Simulation summary

r2SCAN gives B substituting for Ga (next to 4 Sb) in InGa3P2Sb2 in P-4m2 (1 in 12) a calculated widest gap near the Fermi level of 0.413 eV and a calculated gap between filled and empty levels of 0.413 eV. LDA gives a (001) slab of PdPS in No. 198 (8.7 Å thick layer) (remark: doubtful: it includes the strain energy of another functional's geometry) a surface energy of 0.7 J/m2. PBEsol gives substitutional mercury on the aluminum site (site 3 of 3) in ordered In0.2Ga0.2Al0.6Sb in No. 1 (sublattice concentration 1/9) (remark: doubtful) a substitution energy of 0.7 eV. TM gives Al9Ga15Se12PS11 in No. 157 (remark: doubtful) a largest spin moment on one atom of 0.024 μB. r2SCAN+rVV10 predicts that a (101) slab of RhCaSb2 in No. 129 (7.9 Å thick layer) has a work function of 4.4 eV. HSE06 predicts that a (010) slab of Al3Ir in No. 62 (11.5 Å thick layer) has a density of states within about 0.2 eV of the Fermi level of 0.240 states/eV per atom. HSE06 predicts that a (010) slab of InBi2O4F in No. 12 (3.4 Å thick layer) has a calculated band gap of 4.6 eV. HSE06 predicts that a neutral vacancy on the niobium sublattice in Nb4Ba3KO12 in No. 123 (supercell of 40 atoms) has a density of states within about 0.4 eV of the Fermi level of 0.092 states/eV per atom. r2SCAN gives a neutral vacancy on the oxygen sublattice in SrHOI in No. 12 (supercell of 32 atoms) a calculated widest gap near the Fermi level of 4.645 eV and a calculated gap between filled and empty levels of 4.645 eV. r2SCAN+D3(BJ)-ATM predicts that a neutral Sn vacancy (8-fold site) in CsRb3Cd2Sn2 in Pm (32-atom cell, from the pure elements) (remark: doubtful) has a defect formation energy of 1.9 eV. AM05 predicts that CdLi2Ge in No. 225 has a density of states within about 0.4 eV of the Fermi level of 0.267 states/eV per atom. LDA gives the (010) surface of GeSi5 in Pmn21 (11.6 Å film, hydrogen-capped) an ionization energy of 4.8 eV.